First-principles data

Formula	Space group	System	Functional	Result	experiment
Co₂NiRh₂CuAl₆	No. 25	-	PBEsol	density of states within about 0.4 eV of the Fermi level 0.362 states/eV per atom	-
cubic BaTiO₃	No. 221	at 6 GPa	LDA	mean electron mass 0.53 m_e	BaTiO3 (P4mm): electron mass 6.5 m_e (n-type)
Sb₄Se₃Te₃	No. 31	biaxially strained by -1% in the (010) plane	HSE06@PBE	calculated band gap 0.57 eV	unstrained Sb2Se1.5Te1.5 (alloy): optical gap 0.09 eV (optical properties)
FePdPt₂	No. 47	shear strain of +2.25% between the [010] and [100] directions	PBEsol	density of states within about 0.4 eV of the Fermi level 1.006 states/eV per atom; largest spin moment on one atom 3.221 μB; energy relative to the unstrained cell 2.696 meV/atom; shear stress 2.723 GPa	-